Computed values

Ba3SeO6 (R-3), (01-12) surface; r2SCAN; surface energy per unit area: 0.69 J/m^2
Mo3C2 (R-3c); r2SCAN; crystal elongation from the Wulff construction: 1.12; flatness of the minimum-surface-energy crystal shape: 1; fraction of the Wulff shape covered by the predominant {hkl} family: 43 %; area-averaged γ of the equilibrium crystal shape (ECS): 2.488 J/m^2; E_form (5 nm NP): 0.162 eV atom⁻¹; sphericity of the Wulff shape: 0.95
MgAl2Se4 (R-3m); HSE06; calculated VBM–CBM gap: 2.09 eV
ZnGeTeO6 (P321); HSE06; calculated VBM–CBM gap: 3.75 eV
Ga3Sr3SbSi2O14 (P321); HSE06; net spin moment: 0.00 μB/atom
GaPdZr4 (312) surface (I422); r2SCAN; surface energy per unit area: 1.77 J/m^2
Tl3Sb2Cl9 (Pnma); r2SCAN+rVV10; V/N: 29.8 Å³/atom
Cs2GeI4 (I4/mmm), neutral vacancy on the Ge sublattice; r2SCAN+rVV10; vacancy-induced change in total magnetic moment: 0.00 μ_B
PbO2 (Pnma), interstitial F; r2SCAN; M_tot(host cell + one F atom) − M_tot(host cell): 0.00 μ_B
PbPd6Li (10-10) surface (P63/mmc); r2SCAN; surface energy per unit area: 1.18 J/m^2
CaZn15Si16As16P16 (C2); r2SCANh; net spin moment: 0.00 μB/atom
ordered Sn0.5Ge0.5Te (Pm); r2SCAN; V/N: 31.1 Å³/atom
Rh5Cr (C2/m), neutral vacancy on the Rh sublattice, rhodium-rich environment; r2SCAN; E_f: 1.75 eV
Cu7Y3Si4 (C2/m); r2SCAN; ρ_calc: 6.29 g cm⁻³; energy relative to competing phases: 42 meV/atom; atomization energy per atom: 4.67 eV atom⁻¹; density of states at the Fermi level: 0.29 per eV per atom
ZrTe3 (001) surface (P21/m); r2SCAN+D4; surface energy per unit area: 0.15 J/m^2
BeTa (100) surface (Cmcm); PBEsol; surface energy per unit area: 2.97 J/m^2
BaTe2O6 (Cmcm), substitutional Mo impurity at the Te site; the study of a defect (r2SCAN, against HSE06's band edges, with one trapped carrier's self-interaction removed); defect formation energy at mid-gap under the most favorable growth conditions: 1.14 eV; ΔH_f of the defect at E_F = E_VBM + E_g/2 on its energetically preferred site, in its most favorable growth limit: 1.14 eV
V4Ag3O12 (P2/c); r2SCAN; elastic shear modulus: 11 GPa; modulus of elasticity: 30 GPa
ScHf2Ga3 (Imm2); r2SCAN; net spin moment: 0.00 μB/atom
ordered CdTe0.25Se0.75 (Pmm2); QSGW; calculated VBM–CBM gap: 1.89 eV
CuPtTb2 (Pmc21); r2SCAN; V/N: 21.8 Å³/atom
InYN2 (100) surface (Pna21); r2SCAN; surface energy per unit area: 1.34 J/m^2
Al4GeO8 (C2/m); r2SCAN; ρ_calc: 3.99 g cm⁻³; energy relative to competing phases: 16 meV/atom; atomization energy per atom: 6.11 eV atom⁻¹ [lab value: Al4GeO8 (phase not stated): density = 3.63 g/cm³]
Nb2CaO4 (Pbcm); HSE06; calculated E_g^dir: 2.35 eV; calculated E_g^SOC: 2.08 eV
Cu4YSi3 (P4/mmm); r2SCAN; net spin moment: 0.00 μB/atom
Hf5BN4 (I4/m), compare: mixture; PBEsol against the same mixture relaxed again; ΔE vs. competing-phase mixture (PBEsol): 4 meV/atom
AlSbO3 (R-3); r2SCAN+rVV10; calculated VBM–CBM gap: 3.08 eV
CdAlSbTe (Pmn21); r2SCAN+rVV10; V/N: 31.6 Å³/atom
AlZn2Ti2 (Cmmm); r2SCAN (remark: the magnetic order is undecided); maximum atomic magnetic moment μ_max: 0.68 μ_B; magnetic polarization J: 0.26 T; modulus of the electron spin polarization P(E_F): 2 %; energy advantage of parallel spin alignment over the best alternative arrangement: 0.0 meV per magnetic atom
hexagonal GaInO3 (10-11) surface (P63/mmc); r2SCAN+rVV10; surface energy per unit area: 1.63 J/m^2
RuO4 (C2/c); HSE06; calculated VBM–CBM gap: 3.54 eV
Nb2ZnPb3O9 (Cm); HSE06; calculated E_g^dir: 3.68 eV